- hcp Au (space group P63/mmc), +5.4% shear strain between [1-100] and [0001]: MACE-MPA-0 (machine-learned potential) frequency of the lowest Γ-point optical mode (negative values denote imaginary frequencies) 34.64 cm-1